Computed values

formula  system  theory  remark  shortest bond length between an Br atom of the adsorbate and an Cu atom of the surface [Å]
BBr3 adsorbate on the clean (111) surface of copper  intact molecule, surface coverage 1.14 nm^-2  rev-vdW-DF2  at best metastable, as a reacted form is lower in r2SCAN+rVV10  2.58